DFT results

isotropic Eliashberg theory in r2SCAN run on Sc5Si3 (space group No. 193) finished: Tc (iso. Eliashberg, r2SCAN, incl. any SOC correction) = 0.0 K